formula & symmetry & case & theory & result \\
\hline
Na₂SnMg₂Te₄ & C2/m & - & PET-OMat-S (machine-learned potential) & lowest zone-centre optic mode frequency (negative when imaginary) -31.40 1/cm \\
La₂HfO₅ & C2/c & - & DFT-PBEsol & lowest zone-centre optic mode frequency (negative when imaginary) 88.68 1/cm; mean clamped-ion dielectric constant 4.722; mean long-wavelength refractive index 2.173 \\
Bi₄Sb₂S₃ & P3̄m1 & - & HSE06+D3 & lowest zone-centre optic mode frequency (negative when imaginary) -55.77 1/cm \\
MgScCu₂ & Fm3̄m & -2% biaxial strain in the (111) plane & DFT-r2SCAN & lowest zone-centre optic mode frequency (negative when imaginary) 91.71 1/cm \\
WC-type NbN & - & - & DFT-HSE06 & lowest zone-centre optic mode frequency (negative when imaginary) 550.6 1/cm \\
CoNi₂Ga₃ & P4/mmm & at 6 GPa & DFT-PBEsol & lowest zone-centre optic mode frequency (negative when imaginary) 117.0 1/cm \\
Hg₂ZnSe₃ & P3m1 & - & DFT-r2SCAN & lowest zone-centre optic mode frequency (negative when imaginary) 18.79 1/cm \\
AuGaSTe & I2₁2₁2₁ & - & DFT-PBEsol & lowest zone-centre optic mode frequency (negative when imaginary) -25.35 1/cm \\